- RhCu2Zn5 in C2/m, v_Rh^{0} center, supercell of 32 atoms: GGA-PBEsol electronic DOS in a window of about ±0.4 eV centered on the Fermi energy 0.288 states/eV per atom